GeVO₄ (Cmmm, No. 65) by r2SCAN+U -> net magnetic moment μ 0.00 Bohr magnetons per atom
TiMoTc₂ (Fm3̄m, No. 225), (331) surface plane by DFT (r2SCAN) -> E_surf 3.22 J/m^2
SrCu₂GeSe₄ (Ama2, No. 40) by strained cells' levels (r2SCAN, without spin-orbit coupling) -> conduction-band deformation potential 1.6 eV
CuPdF₄ (P2₁/c, No. 14), (001) surface plane by DFT (r2SCAN) -> E_surf 0.13 J/m^2
lithium scandate (I4₁/amd, No. 141) by DFT (r2SCAN) -> E_f -3.26 eV/atom
Ca₄HfN₄ (P1̄, No. 2) by Boltzmann equation in r2SCAN -> off-diagonal fraction κOD/κL at 300 K (BTE, r2SCAN) 5.54 %, max/min LTC anisotropy at 300 K (DFT-r2SCAN + BTE) 1.31, worst-direction phonon thermal conductivity kph at 300 K (Boltzmann transport, r2SCAN) 5.89 W/mK, average relative linewidth ⟨Γ/ω⟩ at 300 K from the r2SCAN phonon Boltzmann equation 1.71 %, r2SCAN BTE lattice thermal conductivity at 300 K, averaged over x, y and z 6.85 W/mK, r2SCAN orientationally averaged lattice thermal conductivity κ_lat for 20 nm grains at 300 K 2.58 W/mK
Sr₃Sn₂O₇ (Cmc2₁, No. 36) by DFT (r2SCAN) -> high-frequency dielectric constant ε∞ (r2SCAN) 3.76
LiPdSn (P4/nmm, No. 129) by r2SCAN+rVV10 -> cell volume per atom 19.1 Å³ per atom